Simulation summary

Task: estimate the r2SCAN result for the (100) surface of USbSe (P4/nmm) (4.1 Å film).
Answer: electron affinity 4.42 eV

Q: What does HSE06 give for Zr substituting for K in rhombohedral KNbO3 (R3m) (1 in 7)?
A: The calculated widest gap near the Fermi level is 3.401 eV and the calculated gap between filled and empty levels is 0.000 eV.